{"compound": "Pd5ZnP", "space_group": "P4/mmm", "system": "S substituting for P, 1 in 4", "method": "PET-OMat-S (machine-learned potential)", "ΔE_sub [eV]": 1.3}
{"compound": "Co5 Ga1 Ni2", "space_group": "Amm2, No. 38", "system": "cadmium substitutional on gallium, 1 of 4 replaced", "method": "r²SCAN", "ΔE_sub [eV]": 1.9}
{"compound": "Mo1 S2 Se2 Ta1", "system": "iodine substitutional on sulfur (next to 2 Mo and 1 Ta) in a sheet, 1 of 12 replaced", "method": "r²SCAN", "ΔE_sub [eV]": 0.4}
{"compound": "Co8 In1 Zr3", "space_group": "P3m1, No. 156", "system": "iron substitutional on cobalt (site 2 of 4), 1 of 24 replaced", "method": "N12", "remark": "doubtful: it includes the strain energy of another functional's geometry", "ΔE_sub [eV]": 0.2}